First-principles data

## the reaction Ni(iPr-dad)2(g) + 4 H2(g) → Ni(s) + 2 CH3CHCH2(g) + 4 HCN(g) + 6 CH4(g), iPr-dad: 1,4-diisopropyl-1,4-diazabutadiene
ωB97M-V with measured sublimation enthalpies results
remark: this method missed its lab check
enthalpy of reaction at 298 K: 1.01 eV

## reaction Ru(CH2CHCHCH2)(PhEt)(g) + 2 CH3OH(g) → Ru(s) + 6 C2H4(g) + 2 CO(g), PhEt: ethylbenzene
ωB97M-V with measured sublimation enthalpies results
remark: this method missed its lab check
enthalpy of reaction at 298 K: 2.71 eV

## the reaction 5 MoO2Br2(g) + 8 SiHCl3(g) + 18 H2(g) → Mo5Si3(s) + 5 SiBr2(g) + 24 HCl(g) + 10 H2O(g)
CCSD(T) with measured sublimation enthalpies and rev-vdW-DF2's formation energy of the solid results
enthalpy of reaction at 298 K: 12.63 eV

## the reaction W(CH3)6(g) + NH3(g) → W(s) + HCN(g) + 5 CH4(g)
CCSD(T) with measured sublimation enthalpies results
enthalpy of reaction at 298 K: -4.76 eV